| Formula | Space group | Functional | Electron affinity (semilocal DFT) [eV] | Ionisation energy I at the semilocal level [eV] |
|---|---|---|---|---|
| Ge1 S4 Zn2(101) | I-42m, #121 | r2SCAN+rVV10 | 3.67 | 6.71 |